DFT results

formula & system & functional & remark & result \\
\hline
polar Pca2₁ Hf$_{0.5}$Zr$_{0.5}$O$_2$ with cation-site V and anion-site N fractions of 6.25% and 3.12% respectively & fully relaxed, one Hf$_{15}$Zr$_{15}$V$_2$O$_{62}$N$_2$ special quasirandom structure (SQS), single-domain, x_1 along the long axis and x_3 along P, with P referenced to fluorite & PBEsol & not checked against measurements & elastic constant C11 308 GPa; elastic constant C22 361 GPa; elastic constant C33 360 GPa; elastic constant C23 118 GPa; elastic constant C13 91 GPa; elastic constant C12 117 GPa \\
gaseous SiCl(CH3)3 & - & PBE0-D3(BJ) & - & C-H distance 1.09 Å; Si-C distance 1.86 Å; Si-Cl distance 2.08 Å \\
gaseous SiMe3I & name: iodotrimethylsilane & ωB97M-V//ωB97X-D3(BJ) & - & change in the cation's energy on relaxing from the neutral's geometry -0.30 eV \\
bare TiN (100) substrate & intact adsorbed acetic acid, 0.86 nm⁻² coverage & r2SCAN on r2SCAN+rVV10 geometries & - & work function with the adsorbate 2.34 eV \\
interstitial oxygen near the interfaces of a HfO$_2$/SiO$_2$ bilayer dielectric on Si(001) & 1.1 Å into the amorphous SiO2 from interface 1, the upper (001) face of Si against SiO2, bonded to 2 Si at charge 0, bonded to 2 Si at charge -2, Fermi level at the VBM of Si, against O2 molecules & HSE06 & one site in one model; not converged with the cell's size; its depth differs with its charge; not checked against measurements & formation energy (charge -1) 1.72 eV \\
gas-phase ion-pair formation e⁻ + TaCl2(NMe2) → TaCl(NMe2)⁺ + Cl⁻ + e⁻ & - & B2GP-PLYP-D3(BJ)//ωB97X-D3(BJ) & not checked against measurements; a ground state's spin is unsure & thermochemical threshold energy at 0 K 7.93 eV \\
a regular Si-Si bond near the interface of SiO2 on Si(001) (model 2) & 1.9 Å into the Si from interface 1, at a site bonded to 2 O + 2 Si, Fermi level at the VBM of Si & HISS & one site in one model; not checked against measurements & formation energy from the neutral site as built (charge +2) 1.42 eV; formation energy from the neutral site as built (charge +1) 1.33 eV; formation energy from the neutral site as built (charge 0) 0.00 eV \\
Ga in place of one Mo atom in the top plane of the stepped Mo(321) surface & - & r2SCAN+rVV10 on rescaled rev-vdW-DF2 geometries & the same calculation in rev-vdW-DF2 missed its lab check on pure metals & substitution energy (Ga taken from gaseous GaH3 minus 3/2 H2, Mo returned to solid Mo) -3.26 eV; segregation energy (from the like site 4.0 Å deep, negative if this site is favored) -1.59 eV \\
gas-phase dissociation Al(SiMe3)Cl2 → Al(SiMe3)Cl + Cl & - & B2GP-PLYP-D3(BJ)//ωB97X-D3(BJ) & not checked against measurements & bond dissociation energy at 0 K 4.96 eV \\
gaseous NiCl2(NHMe2) & name: dichloro(dimethylamine)nickel & ωB97M-V//ωB97X-D3(BJ) & not checked against measurements; a ground state's spin is unsure & adiabatic ionization energy (the cation is in loosely held pieces) 9.35 eV \\
thermal ALD of TiSi2 with TiI4 precursor followed by SiH3Cl co-reactant on TiSi2(021) (C49 phase, Si termination, a < c < b) & doses: 10 Pa for 2 s then 100 Pa for 10 s, with 5 s purges & a mean-field microkinetic model on rev-vdW-DF2 (worse than guessing on published processes) & this model missed its lab check; some by-products' volatility is assumed & lowest temperature of the ALD window (scanned from 50 to 400 °C) 225 °C; highest temperature of the ALD window (scanned from 50 to 400 °C) 400 °C \\
the reaction cyclo[CH2CH2CH2CH2CHCH]* → cyclo[CH2CH2CH2CHCHCH]* + H* on Ru(0001) & - & harmonic transition-state theory on r2SCAN+rVV10//rev-vdW-DF2 & the same calculation in rev-vdW-DF2 missed its lab check on barriers & log10 of the forward rate constant in s⁻¹ (200 °C) 12.8; log10 of the forward rate constant in s⁻¹ (300 °C) 12.8; log10 of the forward rate constant in s⁻¹ (400 °C) 12.9; log10 of the backward rate constant in s⁻¹ (300 °C, per site at unit coverages) 5.9; log10 of the reaction probability per collision from the gas (300 °C) 0.0 \\